Calculated properties

Calculations on the La_Hf–Nb_Hf center in baddeleyite-type hafnia (charge state 0) with r2SCAN yield a Bader charge of O (one atom 4.2 Å from the defect's centre) of -1.35 e and a Bader charge of O (one atom 4.3 Å from the defect's centre) of -1.34 e.
With r2SCAN on r2SCAN+rVV10 geometries, we obtain for a surface O atom (bonded to H and 3 La, and to Al of the adsorbate; 0.1 Å above the adsorbate-free surface's top heavy atom) beside the adsorbed product of the step O-H* + O-AlMeCl* → (O)2AlCl* + CH4 (earlier: AlMe2Cl monomer binds at O-H and loses Me as CH4) on hydroxylated (0001) surface of hexagonal La2O3 with 10.0 OH groups per nm² (areal coverage of 0.83 per square nanometer) (remark: one of several forms of this termination; the surface is metastable, as it has a lower form; the product may have lower forms; a little less sure, as it converged slowly) a Bader charge of O (with the core hole, counting its charge) of -0.88 e.
With r2SCAN on r2SCAN+rVV10 geometries, we obtain for a surface O atom (bonded to H and 3 Zn; donating an H bond to O; 1.8 Å below the adsorbate-free surface's top heavy atom) beside reacted acetylacetone (enol) (split into C5H7O2 (on Zn) and H (on O)) on wurtzite ZnO(10-10) fluorinated to 11.9 F/nm² (areal coverage of 0.75 per square nanometer) (remark: the surface is metastable, as it has a lower form; other products may be lower) a Bader charge of O (ground state) of -1.29 e and a Bader charge of O (with the core hole, counting its charge) of -0.85 e.
With r2SCAN on r2SCAN+rVV10 geometries, we obtain for a surface O atom (bonded to 3 Al, and to C of the adsorbate; 0.2 Å above the adsorbate-free surface's top heavy atom) beside intact adsorbed acetic acid on pristine α-Al2O3(1-102) (areal coverage of 0.82 per square nanometer) (remark: at best metastable, as a reacted form is lower) a Bader charge of O (ground state) of -1.40 e and a Bader charge of O (with the core hole, counting its charge) of -0.83 e.
With r2SCAN on r2SCAN+rVV10 geometries, we obtain for a surface O atom (bonded to H and Si, and to Mn of the adsorbate; level with the adsorbate-free surface's top heavy atom) beside the adsorbed product of the step O-Mn(EtCp)* + H2S → O-Mn(SH)* + EtCpH (earlier: Mn(EtCp)2 binds at O-H and loses EtCp as EtCpH) on α-cristobalite SiO2(101) with 4.9 single silanols per nm² (coverage 0.61 per nm²) (remark: the product may have lower forms) a Bader charge of O (ground state) of -1.49 e and a Bader charge of O (with the core hole, counting its charge) of -0.91 e.
With r2SCAN, we obtain for O migration by the interstitial mechanism in ZrN [Fm-3m] (at the highest saddle for diffusion in three dimensions, O next to 4 Zr and 2 N, host N displaced off the lattice sites) a Bader charge of O of -1.30 e and a Bader volume of O of 9.1 Å³.
Calculations on the Nb_Zr–Sc_Zr center in monoclinic zirconium dioxide [P21/c, No. 14] (charge state 0) with r2SCAN yield a Bader charge of O (one atom 4.0 Å from the defect's centre) of -1.36 e and a Bader charge of O (one atom 4.1 Å from the defect's centre) of -1.34 e.
Calculations on the Hf_Ge–H_i center in α-quartz germania [P3121, No. 152] (charge state +1) with r2SCAN yield a Bader charge of O (one atom 0.9 Å from the defect's centre) of -1.34 e, a Bader charge of O (one atom 2.3 Å from the defect's centre) of -1.24 e, a Bader charge of Ge (one atom 2.6 Å from the defect's centre) of 2.50 e, a Bader charge of O (mean over 4 atoms 2.9 Å from the defect's centre) of -1.26 e, a Bader charge of O (one atom 3.0 Å from the defect's centre) of -1.27 e and a Bader charge of O (one atom 3.2 Å from the defect's centre) of -1.24 e.
Calculations on an O atom (in C11H18OTi; bonded to C and Ti) of the adsorbed product of the step O-H* + O-Ti(C5Me5)(OMe)2* → (O)2Ti(C5Me5)(OMe)* + MeOH (earlier: Ti(C5Me5)(OMe)3 binds at O-H and loses OMe as MeOH) on hydroxylated anatase TiO2(001) at a terminal OH coverage of 4.7 nm⁻² (areal coverage of 0.78 per square nanometer) with r2SCAN on r2SCAN+rVV10 geometries (remark: the real surface's full reconstruction is left out; the product may have lower forms) yield a Bader charge of O (ground state) of -1.12 e, a Bader charge of O (with the core hole, counting its charge) of -0.69 e and an adsorbate's gain of Bader electrons with the core hole (which overstates the charge transfer) of 0.19.
With r2SCAN, we obtain for Se_O in beta-gallium(III) oxide (net charge +2, at the O lattice position having 3 Ga atoms 1.84 to 1.94 Å away) a Bader charge of O (one atom 1.9 Å from the defect's centre) of -1.11 e, a Bader charge of Ga (one atom 2.4 Å from the defect's centre, the lower in value of 2 sorts there) of 1.79 e, a Bader charge of Ga (one atom 2.4 Å from the defect's centre, the higher in value of 2 sorts there) of 1.89 e, a Bader charge of Ga (one atom 2.7 Å from the defect's centre) of 1.92 e, a Bader charge of O (one atom 2.8 Å from the defect's centre) of -1.29 e and a Bader charge of O (mean over 2 atoms 2.9 Å from the defect's centre) of -1.29 e.
With r2SCAN, we obtain for O_i in TaSi2 (tantalum disilicide) [P6222, No. 180] (lowest-energy site, O coordinated by 2 Si) a Bader charge of O of -1.72 e and a Bader volume of O of 9.8 Å³.